DFT results

Q: What does PBEsol on HSE06 geometries give for the Cl-vacancy pair (ClO–VO) in monoclinic zirconium dioxide (charge +2, spin 1/2, on the O site with 3 Zr at a mean 2.09 Å and the O site with 3 Zr at a mean 2.09 Å, about C1 symmetry, nucleus: Zr with 5 O at 2.02 to 2.14 Å and 1 Cl at 2.43 Å, 3.61 Å from the atom with the most spin) (remark: hardly checked against measurements for such a metal; the orbital term is left out, and may be large; the isotropic part lacks core polarization)?
A: The ⁹¹Zr anisotropic hyperfine coupling constant b (A∥ = a + 2b) is -7.07 MHz.

Task: estimate the r2SCAN on HSE06 geometries result for F on O's site next to Si on Hf's site in HfZrO4 (Pc) (polar orthorhombic phase, Hf and Zr in alternate (001) planes, charge 0, spin 1/2, on the O site with 2 Hf and 1 Zr at a mean 2.11 Å, about C1 symmetry, nucleus: Zr with 7 O at 2.10 to 2.29 Å, 3.3 Å from the atom with the most spin) (remark: this charge is never the stable one; the isotropic part lacks core polarization; in a test radical the isotropic part was over 25% off the all-electron value).
Answer: ⁹¹Zr anisotropic hyperfine coupling constant b (A∥ = a + 2b) -0.84 MHz